Simulation summary

PBEsol ΔSCF on r2SCAN geometries predicts that P on C's site next to vanadium (V, which isn't a vacancy) on Si's site in 4H-SiC (P63mc) (4H polytype, charge +2, on the C site with 4 Si at 1.89 Å and the Si site with 4 C at 1.88 to 1.89 Å, atom: V with 4 C at 1.90 to 2.31 Å, 1 P at 2.34 Å and 3 Si at 2.62 to 2.63 Å, part of the defect) (remark: such values missed their lab check, which had only other elements; less sure, as charge may have moved towards the hole) has a V 2p CLS vs. substitutional vanadium (V) on the Si site in charge state +1 of 0.13 eV.